Simulation summary

- amorphous InGaZnO4 of low density (5.53 g/cm³), Ga atom (bonded to 4 O; 3.89 Å from the defect) at an O vacancy holding one H (charge +1; as H on metal; the missing O was bonded to 1 In and 2 Ga; nearest metals Ga at 1.7 Å, In at 2.2 Å, Ga at 2.5 Å, Zn at 3.0 Å and Ga at 3.5 Å): HSE06 on r2SCAN geometries (remark: such values missed their lab check; a learned potential made the glass) quadrupole coupling C_Q of ⁷¹Ga -10.7 MHz